a-InGaZnO4 model prepared by cooling at 3 K/ps, O atom (bonded to 2 In, 1 Ga and 1 Zn; 3.14 Å from the defect) at an O vacancy holding one H (charge +1; as H on metal; the missing O was bonded to 3 In; nearest metals In at 1.9 Å, In at 2.2 Å, In at 2.3 Å, Ga at 2.9 Å and Ga at 3.5 Å)
functional: HSE06 on r2SCAN geometries
remark: such values missed their lab check; a learned potential made the glass
quadrupole coupling C_Q of ¹⁷O: 1.74 MHz

amorphous indium gallium oxide with an atomic In:Ga ratio of 1:1, O atom (bonded to 3 Ga; 3.23 Å from the defect) at an O vacancy holding one H (charge -1; as H on metal; the missing O was bonded to 1 In and 2 Ga; nearest metals Ga at 1.9 Å, Ga at 2.0 Å, In at 2.2 Å, In at 3.1 Å and Ga at 3.2 Å)
functional: LAK on r2SCAN geometries
remark: such values missed their lab check; a learned potential made the glass; it may ionize in a larger cell; metals trap two of the electrons, and in HSE06 such forms are almost never as stable as charge +1
quadrupole coupling C_Q of ¹⁷O: 5.24 MHz

amorphous In-Ga-Zn oxide (In:Ga:Zn = 4:1:1), O atom (bonded to 2 In and 1 Ga; 2.99 Å from the defect) at an O vacancy (charge 0; the missing O was bonded to 4 In; nearest metals In at 1.7 Å, In at 1.9 Å, In at 2.4 Å, In at 2.7 Å and In at 3.5 Å)
functional: DFT-r2SCAN
remark: such values missed their lab check; a learned potential made the glass
quadrupole coupling C_Q of ¹⁷O: 4.60 MHz
field-gradient asymmetry η: 0.49

amorphous indium gallium oxide with an atomic In:Ga ratio of 1:5, O atom (bonded to 1 In and 2 Ga; 3.43 Å from the defect) at interstitial H (charge -1; as a hydroxyl; nearest metals Ga at 2.4 Å, Ga at 2.4 Å, In at 2.5 Å, In at 2.6 Å and Ga at 3.0 Å)
functional: LAK on r2SCAN geometries
remark: such values missed their lab check; a learned potential made the glass; metals trap two of the electrons, and in HSE06 such forms are almost never as stable as charge +1
quadrupole coupling C_Q of ¹⁷O: 4.07 MHz

a-In–Ga–Zn–O with cation ratio In:Ga:Zn = 1:1:2, O atom (bonded to 2 In and 1 Ga; 3.21 Å from the defect) at an O vacancy holding one H (charge -1; as H on metal; the missing O was bonded to 2 In and 2 Zn; nearest metals In at 1.7 Å, Zn at 1.9 Å, Zn at 2.0 Å, Zn at 2.6 Å and Zn at 3.3 Å)
functional: HSE06 on r2SCAN geometries
remark: such values missed their lab check; a learned potential made the glass; it may ionize in a larger cell; metals trap two of the electrons, and in HSE06 such forms are almost never as stable as charge +1; includes a lasting rearrangement of the glass
quadrupole coupling C_Q of ¹⁷O: 3.37 MHz

amorphous Ga-Zn oxide (Ga:Zn = 1:5), O atom (bonded to 1 Ga and 3 Zn; to 4 Zn without the defect; 2.51 Å from the defect) at an O vacancy holding one H (charge -1; as H on metal; the missing O was bonded to 4 Zn; nearest metals Zn at 1.8 Å, Zn at 1.8 Å, Zn at 2.2 Å, Zn at 2.7 Å and Zn at 3.3 Å)
functional: LAK on r2SCAN geometries
remark: such values missed their lab check; a learned potential made the glass; metals trap two of the electrons, and in HSE06 such forms are almost never as stable as charge +1
quadrupole coupling C_Q of ¹⁷O: -2.37 MHz

a-In–Ga–Zn–O with cation ratio In:Ga:Zn = 1:2:1, O atom (bonded to 2 Ga and 1 Zn at 1.82 to 2.07 Å), defect-free, quenched sample 1
functional: r2SCAN with semicore states
remark: such values missed their lab check; a learned potential made the glass
quadrupole coupling C_Q of ¹⁷O: 5.58 MHz

amorphous In-Ga-Zn oxide (In:Ga:Zn = 2:1:3), O atom (bonded to 2 In and 1 Ga; 2.42 Å from the defect) at an O vacancy holding two H (charge +2; as one H on metal and a hydroxyl; the missing O was bonded to 1 In and 3 Zn; nearest metals Zn at 1.7 Å, Zn at 2.2 Å, Zn at 2.2 Å, In at 2.5 Å and Zn at 3.0 Å)
functional: DFT-r2SCAN
remark: such values missed their lab check; a learned potential made the glass
quadrupole coupling C_Q of ¹⁷O: 4.92 MHz
field-gradient asymmetry η: 0.54

a-In–Ga–Zn–O with cation ratio In:Ga:Zn = 3:2:1, O atom (bonded to 3 Ga; 2.93 Å from the defect) at an O vacancy (charge 0; the missing O was bonded to 2 In and 1 Ga; nearest metals In at 1.8 Å, In at 2.3 Å, Ga at 2.6 Å, Ga at 3.0 Å and Ga at 3.3 Å)
functional: HSE06 on r2SCAN geometries
remark: such values missed their lab check; a learned potential made the glass; it may ionize in a larger cell
quadrupole coupling C_Q of ¹⁷O: 4.42 MHz

a-In–Ga–Zn–O with cation ratio In:Ga:Zn = 4:2:3, O atom (bonded to 2 In, 1 Ga and 1 Zn at 1.88 to 2.24 Å), defect-free, quenched sample 6
functional: LAK on r2SCAN geometries
remark: such values missed their lab check; a learned potential made the glass
quadrupole coupling C_Q of ¹⁷O: 2.44 MHz

amorphous indium zinc oxide with an atomic In:Zn ratio of 1:5, O atom (bonded to 3 In and 1 Zn; 3.73 Å from the defect) at interstitial H (charge -1; as a hydroxyl; nearest metals Zn at 2.4 Å, Zn at 2.5 Å, Zn at 2.5 Å, Zn at 2.5 Å and Zn at 2.6 Å)
functional: DFT-r2SCAN
remark: such values missed their lab check; a learned potential made the glass; it may ionize in a larger cell; metals trap two of the electrons, and in HSE06 such forms are almost never as stable as charge +1
quadrupole coupling C_Q of ¹⁷O: 3.36 MHz
field-gradient asymmetry η: 0.85

a-In–Ga–Zn–O with cation ratio In:Ga:Zn = 3:1:2, O atom (bonded to 1 In and 3 Zn; 3.71 Å from the defect) at an O vacancy (charge 0; the missing O was bonded to 2 In and 1 Ga; nearest metals Ga at 1.5 Å, In at 1.8 Å, In at 2.5 Å, Ga at 3.4 Å and Zn at 3.5 Å)
functional: LAK on r2SCAN geometries
remark: such values missed their lab check; a learned potential made the glass
quadrupole coupling C_Q of ¹⁷O: 2.66 MHz

amorphous indium zinc oxide with an atomic In:Zn ratio of 5:1, O atom (bonded to 4 In; 2.77 Å from the defect) at interstitial H (charge +1; as a hydroxyl; nearest metals In at 2.5 Å, In at 2.7 Å, In at 2.8 Å, In at 2.8 Å and In at 2.9 Å)
functional: HSE06 on r2SCAN geometries
remark: such values missed their lab check; a learned potential made the glass
quadrupole coupling C_Q of ¹⁷O: -2.20 MHz

a-In–Ga–Zn–O with cation ratio In:Ga:Zn = 2:1:1, O atom (bonded to 3 In at 2.11 to 2.21 Å), defect-free, quenched sample 7
functional: LAK on r2SCAN geometries
remark: such values missed their lab check; a learned potential made the glass
quadrupole coupling C_Q of ¹⁷O: 5.46 MHz

amorphous In-Zn oxide (In:Zn = 1:2), O atom (neighbours Zn at 1.93 Å (which has 4 O), Zn at 2.00 Å (4 O), Zn at 2.17 Å (4 O), In at 2.23 Å (4 O); 2.59 Å from the defect) at interstitial H (charge -1; as H on metal; nearest metals Zn at 1.6 Å, In at 1.9 Å, Zn at 2.7 Å, Zn at 2.8 Å and Zn at 2.8 Å)
functional: DFT-r2SCAN
remark: such values missed their lab check; a learned potential made the glass; the structure isn't a minimum in HSE06; usually not the lowest form at this charge
quadrupole coupling C_Q of ¹⁷O: 1.07 MHz
field-gradient asymmetry η: 0.50

amorphous gallium zinc oxide with an atomic Ga:Zn ratio of 2:1, O atom (bonded to 2 Ga and 1 Zn; 2.95 Å from the defect) at interstitial H (charge -1; as a hydroxyl; nearest metals Ga at 2.5 Å, Ga at 2.5 Å, Zn at 2.9 Å, Ga at 3.0 Å and Ga at 3.2 Å)
functional: HSE06 on r2SCAN geometries
remark: such values missed their lab check; a learned potential made the glass; metals trap two of the electrons, and in HSE06 such forms are almost never as stable as charge +1; includes a lasting rearrangement of the glass
quadrupole coupling C_Q of ¹⁷O: 4.56 MHz